With DFT (PBE), we obtain for the (010) surface of PdNiGeSi in P21/m (3.4 Å film) a γ_surf of 1.0 J/m².

With GFN1-xTB (tight binding), we obtain for the niobium tungsten sulfide NbWS4 in P-6m2 a density of electronic states g(E) within roughly 0.4 eV on either side of the Fermi level of 0.509 states/eV per atom.